Computed values

formula & space group & functional & remark & electron effective mass [mₑ] \\
\hline
Zn2CdAl2Se6 & P1 & r2SCAN+D4 & - & 0.17 \\
tetragonal CuInGa$_{4}$Se$_{8}$ & P$\bar{4}$2m & SG4 & - & 0.08 \\
rhombohedral Mg$_{2}$HgZn$_{2}$Te$_{5}$ & R3m & LDA & - & 0.07 \\
monoclinic calcium pyrovanadate (Ca$_{2}$V$_{2}$O$_{7}$) & C2/m & LDA & doubtful & 1.94 \\
Sr2LaNbO6 & C2/m & PBEsol & doubtful & 0.88 \\
rhombohedral SnZn$_{4}$SSe$_{4}$ & R3m & HSE06 & - & 0.82 \\
tetragonal Ca$_{4}$BiTe$_{2}$Br & I4/mmm & r2SCAN & doubtful & 0.38 \\
In5AlP6 & P-4m2 & TASK & - & 0.15 \\
tetragonal SnGeS$_{4}$ & I$\bar{4}$ & mBJ & - & 0.67 \\
CaAg2SiSe3S & P1 & r2SCAN & - & 0.24 \\
CsKH2 & R3m & PBEsol+D4 & - & 0.43 \\
monoclinic CdBe$_{3}$S$_{2}$Te$_{2}$ & Pm & AM05+U & - & 0.23 \\
Rb2YScSe2S2 & P2/m & r2SCAN & doubtful & 0.66 \\
tetragonal BeZnGe$_{2}$As$_{4}$ & I$\bar{4}$ & WC & - & 0.20 \\
monoclinic Sr$_{3}$Ca$_{5}$N$_{4}$F$_{4}$ & Cm & r2SCAN & - & 0.41 \\
CsAsTe2 & R3m & PBEsol & - & 0.11 \\
SnGe4Se4Te & R3m & HSE06 & - & 0.24 \\
triclinic BaCu$_{2}$SiS$_{3}$Se & P1 & r2SCAN & - & 0.47 \\
rhombohedral NaBa$_{2}$TlI$_{6}$ & R3 & PBEsol+D3 & - & 0.91 \\
rhombohedral SrPdH$_{6}$ & R$\bar{3}$m & PBEsol & - & 0.33 \\
monoclinic CaMgSe$_{2}$ & C2/m & LDA & - & 0.23 \\
Ag2CdSiO4 & I-42m & r2SCAN & - & 0.29 \\
BaSiF6 & R-3 & r2SCAN & - & 0.61 \\
tetragonal platinum(II) sulfate (PtSO$_{4}$) & I$\bar{4}$ & r2SCAN & - & 3.63 \\